Computed values

Crystal & Space group & System & Functional & Remark & ¹⁴N Fermi contact hyperfine constant [MHz] & Dipolar hyperfine coupling T of ¹⁴N (A∥ = A_iso + 2T) [MHz] & ¹⁴N nuclear quadrupole coupling constant [MHz] & Spin-up minus spin-down electron count in the atom's Voronoi cell [electrons] \\
\hline
wurtzite AlN & P63mc & Li on Al's site, charge 0, spin 1, about Cs symmetry, nucleus: N with 4 Al at 1.89 Å, 2.9 Å from the atom with the most spin, mean of 5 alike & PBEsol on HSE06 geometries & - & 0.98 & 1.42 & 0.25 & 0.053 \\
wurtzite GaN & P63mc & Be on Ga's site next to a vacancy of N, charge +1, spin 1/2, about C3v symmetry, nucleus: N with 4 Ga at 1.90 to 1.98 Å, 1.9 Å from the atom with the most spin, mean of 6 alike & PBEsol on HSE06 geometries & this charge is never the stable one & 4.46 & 1.23 & 0.59 & 0.025 \\
zincblende BN & - & carbon-vacancy pair (C(B)–Vac(B)), charge 0, spin 1, about Cs symmetry, nucleus: N with 3 B at 1.51 to 1.52 Å, with the most spin & DD-PBE0 on HSE06 geometries & - & 24.7 & 14.4 & 1.62 & 0.541 \\